Simulation summary

With r2SCAN+rVV10, we obtain for Pnma MoO3(100) on P42/nmc HfO2(101), fit 2 a work per unit area to separate the interface into two free surfaces of 0.269 J m-2, a shortest distance across the interface of 2.45 Å and a dipole-induced potential shift at the interface of -0.330 eV. With r2SCAN+rVV10, we obtain for a film of PdCoO$_{2}$(0001) [R$\bar{3}$m] on Y$_{6}$WO$_{12}$(10$\bar{1}$1) [R$\bar{3}$] a shortest distance across the interface of 2.08 Å and a dipole-induced potential shift at the interface of 0.945 eV.